CsNa₂Bi [No. 59], at 3 GPa
functional: DFT (PBEsol)
computed smallest direct gap: 0.558 eV

AlB₂N₃ [No. 186], -1.5% biaxial strain in the (0001) plane
functional: HSE06 hybrid DFT
computed smallest direct gap: 6.429 eV

ordered AlSe₀.₅S₀.₅ [No. 31]
functional: SCAN+rVV10
computed smallest direct gap: 2.086 eV

ordered CuGa₀.₅Al₀.₅O₂ [No. 164]
functional: r2SCAN meta-GGA
computed smallest direct gap: 2.608 eV